* rhombohedral RhIr in No. 166: DFT-r2SCAN K_0 333 GPa
* hexagonal Laves phase HoMg2: DFT-r2SCAN K_0 46 GPa
* cubic MnPdTe in No. 216: DFT-r2SCAN K_0 90 GPa
* tetragonal Hf4MnSb2 in No. 140: DFT-r2SCAN K_0 89 GPa